First-principles data

With LDA, we obtain for AgBeNaSe4Si (I-4) (remark: doubtful: the cell and its end members may not have kept one structure) an energy of mixing ΔE_mix (reference states: BeAg2SiSe4 and BeNa2SiSe4, both in space group I-4) of 28.29 meV per atom.